| Compound | Symmetry | Case | Theory | Result |
|---|---|---|---|---|
| BaLiAgGeSe4 | I-4 | +2% uniaxial strain parallel to [001] | WC | strain energy 0.936 meV atom⁻¹; uniaxial stress (tension positive) 0.553 GPa |
| GaAlNP | P3m1 | uniaxially strained by +2.4% along [11-20], zero transverse strain | PBE | strain energy 4.462 meV atom⁻¹; uniaxial stress (tension positive) 3.614 GPa |
| 4H-carborundum | - | ε_biax = -1.2% in the (0001) plane | Tersoff (force field) | strain energy 5.669 meV atom⁻¹; half-trace of the in-plane stress tensor (compression negative) -7.677 GPa |
| Ir2Au2Ga3Al3 | Pm | +1.6% uniaxial strain along [001] | PET-MAD-S 1.6 (machine-learned potential) | strain energy 2.141 meV atom⁻¹; uniaxial stress (tension positive) 2.583 GPa |
| In3GaP3As | Pmm2 | ε_biax = -2.4% in the (001) plane | PET-OMat-S+D3(BJ) (machine-learned potential) | strain energy 8.175 meV atom⁻¹; half-trace of the in-plane stress tensor (compression negative) -2.276 GPa |
| NbMoTiVSi4 | Pmm2 | ε_biax = +1.2% in the (010) plane | PET-MAD-S 1.6 (machine-learned potential) | strain energy 2.728 meV atom⁻¹; half-trace of the in-plane stress tensor (compression negative) 1.806 GPa |
| Ga4P2AsSb | Amm2 | -1.5% uniaxial strain parallel to [100] | PBE | strain energy 1.872 meV atom⁻¹; uniaxial stress (tension positive) -1.671 GPa |
| CeLaSb2Te2 | P4mm | -1% uniaxial strain along [100] | PET-OMat-S (machine-learned potential) | strain energy 0.636 meV atom⁻¹; uniaxial stress (tension positive) -0.688 GPa |
| LuBa2Cu3O6 | P4/mmm | ε_biax = +2% in the (110) plane | PET-OMat-S (machine-learned potential) | strain energy 6.240 meV atom⁻¹; half-trace of the in-plane stress tensor (compression negative) 3.221 GPa |
| AlB2P3 | P3m1 | +1% uniaxial strain along [0001] | PBE | strain energy 1.316 meV atom⁻¹; uniaxial stress (tension positive) 2.937 GPa |
| SiSn | P63mc | ε_biax = +1% in the (0001) plane | PBE | strain energy 2.203 meV atom⁻¹ |
| zinc germanium dinitride (ZnGeN2) | P3m1 | ε_biax = +1.5% in the (0001) plane | LAK | strain energy 6.014 meV atom⁻¹; half-trace of the in-plane stress tensor (compression negative) 5.404 GPa |
| In2GaAlO6 | R3 | +2.4% biaxial strain in the (0001) plane | SevenNet-l3i5 (machine-learned potential) | strain energy 14.88 meV atom⁻¹; half-trace of the in-plane stress tensor (compression negative) 8.615 GPa |
| BiSb3Se3Te3 | R3m | ε_biax = -2.25% in the (001) plane | rev-vdW-DF2 | strain energy 7.960 meV atom⁻¹; half-trace of the in-plane stress tensor (compression negative) -1.839 GPa |
| Cu3Zn2Al5 | Cm | -1.2% uniaxial strain parallel to [001] | PET-OMAD-S (machine-learned potential) | strain energy 0.529 meV atom⁻¹; uniaxial stress (tension positive) -0.985 GPa |
| Ga4PN3 | P-43m | ε_biax = -1% in the (111) plane | PET-OMAD-S (machine-learned potential) | strain energy 2.631 meV atom⁻¹; half-trace of the in-plane stress tensor (compression negative) -3.220 GPa |
| hexagonal cadmium(II) selenide | - | -3% uniaxial strain parallel to [0001] | LAK | strain energy 4.846 meV atom⁻¹; uniaxial stress (tension positive) -1.704 GPa |
| Ba3ZrTi2O9 | P4mm | -3.6% biaxial strain in the (001) plane, other dimensions held | CHGNet 0.3.0 (machine-learned potential) | strain energy 42.29 meV atom⁻¹; half-trace of the in-plane stress tensor (compression negative) -14.87 GPa |
| MnFeNi2 | Pmmm | -0.75% biaxial strain in the (010) plane | MACE-MPA-0 (machine-learned potential) | strain energy 0.893 meV atom⁻¹; half-trace of the in-plane stress tensor (compression negative) -1.684 GPa |
| Sn2S3Se | Pmc21 | -1% uniaxial strain along [010] | SevenNet-0+D3(BJ) (machine-learned potential) | strain energy 0.616 meV atom⁻¹; uniaxial stress (tension positive) -0.846 GPa |
| Si2CGe | P-4m2 | -1% biaxial strain in the (001) plane | PET-OMAD-S (machine-learned potential) | strain energy 1.708 meV atom⁻¹; half-trace of the in-plane stress tensor (compression negative) -1.770 GPa |
| MoWTe4 | - | two-dimensional crystal, in-plane strain: -1.5%, biaxial | Stillinger-Weber (force field) | strain energy 5.613 meV atom⁻¹; mean in-plane 2D stress (positive = tensile) -1.674 N/m |
| VTaC2 | R-3m | +2.25% uniaxial strain along [0001], other dimensions held | PET-OMat-S (machine-learned potential) | strain energy 7.623 meV atom⁻¹; uniaxial stress (tension positive) 10.44 GPa |
| CdZnS2 | P3m1 | (0001)-plane biaxial strain: +2.4%, cell clamped out of plane | PBE | strain energy 9.781 meV atom⁻¹; half-trace of the in-plane stress tensor (compression negative) 2.889 GPa |